DFT results

At the DFT-PBEsol level, Fe3Pt4Ni [I4/mmm] shows a polycrystalline shear modulus in the Voigt-Reuss-Hill approximation of 107.4 GPa, an E_Hill of 279.8 GPa, an elastic stiffness c11 of 335.6 GPa, an elastic stiffness c12 of 199.6 GPa, an elastic stiffness c13 of 180.2 GPa and an elastic stiffness c33 of 330.2 GPa.
According to PET-OMAD-S (machine-learned potential), Mo2SiP [P21/c] (2 + 2 superlattice) has a polycrystalline shear modulus in the Voigt-Reuss-Hill approximation of 107.1 GPa, an E_Hill of 273.0 GPa, a νH of 0.274, an isotropic aggregate VP of 6.903 km/s, an isotropic aggregate VS of 3.849 km/s and a Debye temperature (elastic) of 524.3 K.
According to MACE-MPA-0 (machine-learned potential), ordered Mg0.5Zn1.5CoSn [P3m1] has a polycrystalline shear modulus in the Voigt-Reuss-Hill approximation of 37.38 GPa, an E_Hill of 99.69 GPa, an elastic stiffness c11 of 173.6 GPa, an elastic stiffness c12 of 111.9 GPa, an elastic stiffness c13 of 49.81 GPa and an elastic stiffness c33 of 148.5 GPa.
At the MEAM (force field) level, Mn3Ni [P-6m2] shows a polycrystalline shear modulus in the Voigt-Reuss-Hill approximation of 46.72 GPa, an E_Hill of 126.7 GPa, an elastic stiffness c11 of 221.0 GPa, an elastic stiffness c12 of 122.7 GPa, an elastic stiffness c13 of 100.0 GPa and an elastic stiffness c33 of 231.6 GPa.
According to PET-OMat-S (machine-learned potential), ordered Zr2Si0.5Ge0.5 [P4/mbm] (m/n superlattice, m = 2, n = 2) has a polycrystalline shear modulus in the Voigt-Reuss-Hill approximation of 85.15 GPa, an E_Hill of 207.1 GPa, a νH of 0.216, an isotropic aggregate VP of 6.011 km/s, an isotropic aggregate VS of 3.617 km/s and a Debye temperature (elastic) of 440.2 K.
At the PET-OMat-S (machine-learned potential) level, ZrTiMo2Mg2C2 [P3m1] (1 + 1 superlattice) shows a polycrystalline shear modulus in the Voigt-Reuss-Hill approximation of 56.01 GPa, an E_Hill of 141.5 GPa, a highest Γ-point phonon frequency of the simulation cell of 635.9 1/cm, a νH of 0.264, an isotropic aggregate VP of 5.701 km/s and an isotropic aggregate VS of 3.231 km/s.
At the MACE-MPA-0 (machine-learned potential) level, Co3Ni3Pt2 [Pmmm] (m/n superlattice, m = 1, n = 1) shows a polycrystalline shear modulus in the Voigt-Reuss-Hill approximation of 106.9 GPa, an E_Hill of 276.2 GPa, a νH of 0.292, an isotropic aggregate VP of 5.385 km/s, an isotropic aggregate VS of 2.918 km/s and a Debye temperature (elastic) of 420.1 K.
According to SevenNet-0 (machine-learned potential), ZrTaV2GeSi [Pm] (m/n superlattice, m = 2, n = 2) has a polycrystalline shear modulus in the Voigt-Reuss-Hill approximation of 37.71 GPa, an E_Hill of 105.4 GPa, a νH of 0.397, an isotropic aggregate VP of 5.175 km/s, an isotropic aggregate VS of 2.136 km/s and a Debye temperature (elastic) of 286.2 K.
According to PET-OMat-S (machine-learned potential), Sc2AsBi [R-3m] has a polycrystalline shear modulus in the Voigt-Reuss-Hill approximation of 32.98 GPa, an E_Hill of 85.26 GPa, an elastic stiffness c11 of 104.4 GPa, an elastic stiffness c12 of 37.35 GPa, an elastic stiffness c13 of 58.61 GPa and an elastic stiffness c33 of 102.2 GPa.
According to SevenNet-l3i5 (machine-learned potential), AuAlSn [P4_2/mmc] (m/n superlattice, m = 1, n = 1) has a polycrystalline shear modulus in the Voigt-Reuss-Hill approximation of 5.23 GPa, an E_Hill of 15.34 GPa, a νH of 0.468, an isotropic aggregate VP of 3.194 km/s, an isotropic aggregate VS of 0.784 km/s and a Debye temperature (elastic) of 94.69 K.
At the SevenNet-l3i5 (machine-learned potential) level, ScTiAu2 [Pmm2] (3 + 3 superlattice) shows a polycrystalline shear modulus in the Voigt-Reuss-Hill approximation of 21.84 GPa, an E_Hill of 61.50 GPa, a νH of 0.408, an isotropic aggregate VP of 3.606 km/s, an isotropic aggregate VS of 1.421 km/s and a Debye temperature (elastic) of 180.7 K.
According to PET-OMat-S (machine-learned potential), CoNiFeCu [Pmm2] (1 + 1 superlattice) has a polycrystalline shear modulus in the Voigt-Reuss-Hill approximation of 67.57 GPa, an E_Hill of 178.3 GPa, a νH of 0.319, an isotropic aggregate VP of 5.400 km/s, an isotropic aggregate VS of 2.781 km/s and a Debye temperature (elastic) of 413.6 K.
At the DFT (r2SCAN) level, HfCo4Zn [F-43m] (remark: doubtful) shows a polycrystalline shear modulus in the Voigt-Reuss-Hill approximation of 15.66 GPa, an E_Hill of 45.60 GPa, an elastic stiffness c11 of 177.1 GPa, an elastic stiffness c12 of 170.7 GPa, an elastic stiffness c44 of 38.18 GPa and a highest Γ-point phonon frequency of the simulation cell of 358.3 1/cm.
At the MACE-MPA-0 (machine-learned potential) level, Ti3Pb [Pm-3n] shows a polycrystalline shear modulus in the Voigt-Reuss-Hill approximation of 38.28 GPa, an E_Hill of 102.5 GPa, an elastic stiffness c11 of 177.2 GPa, an elastic stiffness c12 of 70.51 GPa, an elastic stiffness c44 of 30.57 GPa and a highest Γ-point phonon frequency of the simulation cell of 299.1 1/cm.
According to PET-OMat-S (machine-learned potential), FeNiZn4Ag2 [P4/mmm] has a polycrystalline shear modulus in the Voigt-Reuss-Hill approximation of 39.27 GPa, an E_Hill of 104.5 GPa, an elastic stiffness c11 of 170.8 GPa, an elastic stiffness c12 of 57.02 GPa, an elastic stiffness c13 of 88.82 GPa and an elastic stiffness c33 of 116.6 GPa.
According to PET-OMat-S (machine-learned potential), ScNbCN [P-6m2] (m/n superlattice, m = 2, n = 2) has a polycrystalline shear modulus in the Voigt-Reuss-Hill approximation of 145.5 GPa, an E_Hill of 360.1 GPa, a highest Γ-point phonon frequency of the simulation cell of 668.5 1/cm, a νH of 0.237, an isotropic aggregate VP of 8.439 km/s and an isotropic aggregate VS of 4.954 km/s.
According to MACE-MPA-0 (machine-learned potential), ScNiZn [Imma] has a polycrystalline shear modulus in the Voigt-Reuss-Hill approximation of 41.82 GPa, an E_Hill of 110.3 GPa, a highest Γ-point phonon frequency of the simulation cell of 261.8 1/cm, a νH of 0.319, an isotropic aggregate VP of 5.032 km/s and an isotropic aggregate VS of 2.596 km/s.
At the PET-OMat-S (machine-learned potential) level, Sc2MnFeCoAl [P2/m] (m/n superlattice, m = 2, n = 2) shows a polycrystalline shear modulus in the Voigt-Reuss-Hill approximation of 51.32 GPa, an E_Hill of 128.3 GPa, a νH of 0.250, an isotropic aggregate VP of 5.378 km/s, an isotropic aggregate VS of 3.106 km/s and a Debye temperature (elastic) of 417.1 K.
At the DFT (r2SCAN) level, SrMgCoGa2 [P4/mmm] (remark: doubtful) shows a polycrystalline shear modulus in the Voigt-Reuss-Hill approximation of 36.73 GPa, an E_Hill of 92.21 GPa, an elastic stiffness c11 of 183.1 GPa, an elastic stiffness c12 of 9.93 GPa, an elastic stiffness c13 of 7.18 GPa and an elastic stiffness c33 of 152.7 GPa.
According to PET-OMat-S (machine-learned potential), La4Se3S3 [P-1] (2 + 2 superlattice) has a polycrystalline shear modulus in the Voigt-Reuss-Hill approximation of 23.34 GPa, an E_Hill of 61.30 GPa, a νH of 0.313, an isotropic aggregate VP of 4.101 km/s, an isotropic aggregate VS of 2.140 km/s and a Debye temperature (elastic) of 232.2 K.
According to PET-MAD-S 1.6 (machine-learned potential), ZrTaV4 [Pmma] (m/n superlattice, m = 2, n = 2) has a polycrystalline shear modulus in the Voigt-Reuss-Hill approximation of 49.78 GPa, an E_Hill of 133.2 GPa, a νH of 0.338, an isotropic aggregate VP of 4.933 km/s, an isotropic aggregate VS of 2.440 km/s and a Debye temperature (elastic) of 325.3 K.
At the SevenNet-0 (machine-learned potential) level, Cr6CuPt [P-4m2] (m/n superlattice, m = 2, n = 2) shows a polycrystalline shear modulus in the Voigt-Reuss-Hill approximation of 42.90 GPa, an E_Hill of 121.8 GPa, a νH of 0.419, an isotropic aggregate VP of 5.625 km/s, an isotropic aggregate VS of 2.097 km/s and a Debye temperature (elastic) of 308.3 K.
According to PET-MAD-S 1.6+D3(BJ) (machine-learned potential), MgSnPAs [Cc] has a polycrystalline shear modulus in the Voigt-Reuss-Hill approximation of 23.59 GPa, an E_Hill of 62.12 GPa, a νH of 0.317, an isotropic aggregate VP of 4.707 km/s, an isotropic aggregate VS of 2.438 km/s and a Debye temperature (elastic) of 274.1 K.
According to PET-OMat-S (machine-learned potential), La4Pd4CuAg [Pmma] (m/n superlattice, m = 2, n = 2) has a polycrystalline shear modulus in the Voigt-Reuss-Hill approximation of 11.05 GPa, an E_Hill of 31.18 GPa, a νH of 0.412, an isotropic aggregate VP of 3.055 km/s, an isotropic aggregate VS of 1.184 km/s and a Debye temperature (elastic) of 138.0 K.
At the MACE-MPA-0 (machine-learned potential) level, TiCo2Rh [P4/mmm] shows a polycrystalline shear modulus in the Voigt-Reuss-Hill approximation of 84.33 GPa, an E_Hill of 219.2 GPa, an elastic stiffness c11 of 288.6 GPa, an elastic stiffness c12 of 180.4 GPa, an elastic stiffness c13 of 149.2 GPa and an elastic stiffness c33 of 184.2 GPa.
According to DFT (r2SCAN), ordered In0.5Ga0.5As [P3m1] (m/n superlattice, m = 2, n = 2) has a polycrystalline shear modulus in the Voigt-Reuss-Hill approximation of 34.77 GPa, an E_Hill of 88.31 GPa, a νH of 0.270, an empirical-model Hv of 5.250 GPa, an isotropic aggregate VP of 4.513 km/s and an isotropic aggregate VS of 2.533 km/s.
At the PET-OMat-S (machine-learned potential) level, SrCaPd2Ga [C2] (1 + 1 superlattice) shows a polycrystalline shear modulus in the Voigt-Reuss-Hill approximation of 20.86 GPa, an E_Hill of 55.12 GPa, a highest Γ-point phonon frequency of the simulation cell of 216.9 1/cm, a νH of 0.321, an isotropic aggregate VP of 3.696 km/s and an isotropic aggregate VS of 1.898 km/s.
At the SevenNet-0 (machine-learned potential) level, Y2NiRh [Pmma] (1 + 1 superlattice) shows a polycrystalline shear modulus in the Voigt-Reuss-Hill approximation of 22.21 GPa, an E_Hill of 61.54 GPa, a νH of 0.385, an isotropic aggregate VP of 4.330 km/s, an isotropic aggregate VS of 1.870 km/s and a Debye temperature (elastic) of 223.8 K.
At the DFT-PBEsol level, Gd2VAsO8 [I-4m2] (m/n superlattice, m = 1, n = 1) shows a polycrystalline shear modulus in the Voigt-Reuss-Hill approximation of 48.92 GPa, an E_Hill of 130.6 GPa, a highest Γ-point phonon frequency of the simulation cell of 885.6 1/cm, a maximum atom-resolved spin moment of 6.881 μ_B, a νH of 0.334 and an isotropic aggregate VP of 5.811 km/s.
According to PET-OMat-S (machine-learned potential), Ta3Fe2 [I4/mmm] has a polycrystalline shear modulus in the Voigt-Reuss-Hill approximation of 55.15 GPa, an E_Hill of 151.2 GPa, an elastic stiffness c11 of 252.1 GPa, an elastic stiffness c12 of 172.0 GPa, an elastic stiffness c13 of 162.0 GPa and an elastic stiffness c33 of 259.3 GPa.
According to MACE-MPA-0 (machine-learned potential), Lu6InPbC2 [P4/mmm] (m/n superlattice, m = 1, n = 1) has a polycrystalline shear modulus in the Voigt-Reuss-Hill approximation of 63.79 GPa, an E_Hill of 153.9 GPa, a νH of 0.207, an isotropic aggregate VP of 4.050 km/s, an isotropic aggregate VS of 2.463 km/s and a Debye temperature (elastic) of 288.9 K.
According to MACE-MPA-0 (machine-learned potential), CrMoP2 [P-3m1] (1 + 1 superlattice) has a polycrystalline shear modulus in the Voigt-Reuss-Hill approximation of 131.2 GPa, an E_Hill of 322.7 GPa, a highest Γ-point phonon frequency of the simulation cell of 394.9 1/cm, a νH of 0.230, an isotropic aggregate VP of 7.624 km/s and an isotropic aggregate VS of 4.516 km/s.